Calculated properties

1. V2Mo (Fd-3m), neutral V-on-Mo antisite, 24-atom cell: MS1 DOS near EF (about ±0.4 eV) 0.714 states/eV per atom
2. RhPtAg (P4/nmm): GGA-PBEsol B0 212 GPa
3. Co7Ge (Pmm2), Vac_Co× defect (site 1 of 5), supercell of 32 atoms: r²SCAN DOS near EF (about ±0.4 eV) 0.831 states/eV per atom, spin polarization near EF -64.65 %, net magnetic moment of the simulation cell (spin only) 46.8 μ_B, maximum atom-resolved spin moment 1.910 μ_B
4. LiN3 (R-3m), O substituting for N (1-fold site), 1 in 24: r²SCAN (remark: doubtful: the cell's symmetry or starting geometry may have kept it from a lower structure) maximum atom-resolved spin moment 0.366 μ_B
5. half-Heusler MgNiSb (F-43m), Cd_Mg defect, doped with 25% cadmium: PBEsol+DMFT long-time d-shell moment in the paramagnet (maximum over sites) 0.056 μ_B, largest instantaneous d-shell moment m_inst 0.906 μ_B
6. ordered Ga0.7Al0.3 (P-1), Vac_Ga× defect (site 3 of 4), supercell of 30 atoms: GGA-PBEsol (remark: doubtful) DOS near EF (about ±0.4 eV) 0.355 states/eV per atom
7. Au16Al7Ge (P4/mmm), pair in the far arrangement: r²SCAN DOS near EF (about ±0.4 eV) 0.241 states/eV per atom, pair binding energy (negative = bound) 0.048 eV
8. IrAl6Si2 (P31m), Vac_Al× defect (4-fold site), supercell of 27 atoms: HISS+SOC DOS near EF (about ±0.4 eV) 0.231 states/eV per atom
9. Ti2MnPt2PdAl2 (P-4m2): r²SCAN DOS near EF (about ±0.4 eV) 0.484 states/eV per atom
10. Rh2NiAl4 (R-3m): r²SCAN atomic volume 14.1 Å^3/atom
11. ordered AgZnIn0.25Ga0.75 (P3m1): GGA-PBEsol B0 85 GPa
12. Y6S3Te2Se4 (P1): r²SCAN+D3(BJ) D_calc 4.616 g cm⁻³, mean distance to the closest neighbouring atom 2.762 angstrom, cell parameter a 7.186 angstrom, unit-cell parameter b 7.188 angstrom, lattice constant c 9.949 angstrom, average distance between Se and its 3 nearest neighbours 2.893 angstrom
13. Cs2IrOCl5 (Cmcm), (001) face, slab thickness = 8.6 Å: DFT-LDA net magnetization 0.22 Bohr magnetons per atom
14. WMoS3Se, sheet: HISS (remark: doubtful) electron affinity (EA) 4.19 eV
15. LaAg2SnGe (I4mm): r²SCAN computed energy gap 0.00 eV
16. antimony trisulfide (P2_1/c), two-dimensional structure, 4 monolayers: HISS ionisation energy 6.54 eV
17. AcZnAsO (P4/nmm), (101) face, slab thickness = 11.3 Å: BEEF-vdW ionisation energy 2.92 eV
18. Ta3Nb8 (C2/m), (001) face, slab thickness = 6.2 Å: r²SCAN DOS near EF (about ±0.2 eV) 1.038 states/eV per atom
19. Mo6IrCu (Pm-3), Li_Cu defect, on 1 of 4 sublattice sites: r²SCAN cell parameter a 4.930 angstrom, mean dopant-site bond length (CN = 12) 2.758 angstrom, change in average atomic volume 0.035 %
20. Mg3RhAg2 (P-3m1), (10-10) face, slab thickness = 3.9 Å: mTASK computed energy gap 0.00 eV
21. Ag8SbAsP (C2): r²SCAN+SOC (remark: doubtful: it includes the strain energy of another functional's geometry) formation energy per atom 0.12 eV/atom
22. Nb4GaC2P (P-6m2), Li_Ga defect, on 1 of 4 sublattice sites: r²SCAN cell parameter a 3.235 angstrom, lattice constant c 12.48 angstrom, mean dopant-site bond length (CN = 6) 2.867 angstrom, change in average atomic volume 0.305 %
23. Mg2Nb2O7 (C2/m), (010) surface, 8.7 Å film: r²SCAN surface energy per unit area 0.77 J/m²
24. chromium nitride (I4/mmm): r²SCAN+rVV10 DOS near EF (about ±0.4 eV) 0.117 states/eV per atom, maximum atom-resolved spin moment 2.431 μ_B; vs measured: CrN (phase not stated): ordered moment 2.4 μB (for Cr, 77 K)